First-principles data

## La₆RuTe₅(010) surface in C2/m, no. 12, 13.4 Å film
r2SCAN meta-GGA results
workfunction: 3.04 eV

## Al₂Au₂Y(100) surface in I4/mmm, no. 139, 8.2 Å film
TM results
workfunction: 4.21 eV

## C₄Ti₃W(100) surface in I4/mmm, no. 139, 8.6 Å film
r2SCAN+SOC results
workfunction: 3.94 eV

## Co₃Ni₂Pt(112̄0) surface in P3m1, no. 156, 6.4 Å film
HSEsol results
remark: doubtful: the run may have ended in a false, metastable or unconverged electronic or spin state
workfunction: 4.51 eV

## Cu3Au-type Ir₃V(311) surface, 5.7 Å film
HSE12s results
workfunction: 4.71 eV

## AgMgPdY(110) surface in F4̄3m, no. 216, 12.0 Å film
HSE06 hybrid DFT results
workfunction: 3.30 eV

## Ag₃BaSn(100) surface in I4mm, no. 107, 5.0 Å film
HSE06 hybrid DFT results
workfunction: 3.19 eV

## Ca₃Pd₄Sn₂(010) surface in C2/m, no. 12, 9.0 Å film
r2SCAN+SOC results
workfunction: 3.92 eV

## AuPdSn₂Sr(100) surface in P4/nmm, no. 129, 7.0 Å film
HSEsol results
workfunction: 3.85 eV

## RhSiTi, (100) surface slab, about 12 Å thick, with Ta for the outermost Ti
HSE06 hybrid DFT results
workfunction: 3.68 eV

## VCu3O6 in Cmc21, (110) surface, 13.2 Å film
DFT (PBEsol) results
workfunction: 6.27 eV

## HfIr8 in I4/mmm, (110) surface, 11.6 Å film
r2SCAN+SOC results
workfunction: 5.25 eV

## C₂HfS₂Sc₃(112̄0) surface in P3m1, no. 156, 5.1 Å film
HISS results
workfunction: 2.84 eV

## AgAuCa₄N₂(010) surface in Amm2, no. 38, 5.3 Å film
r2SCAN+D3(BJ)-ATM results
workfunction: 3.00 eV

## CsCl-type TcV(110) surface, 10.6 Å film
r2SCAN+SOC results
workfunction: 4.68 eV

## Bi₂CaNbO₈(010) surface in Cmmm, no. 65, 10.7 Å film
r2SCAN+D3(BJ)-ATM results
workfunction: 6.03 eV